First-principles data

Calculations on KSe3Cl in R3m with DFT-LDA yield a lowest zone-centre optic mode frequency (negative when imaginary) of -36.34 cm⁻¹.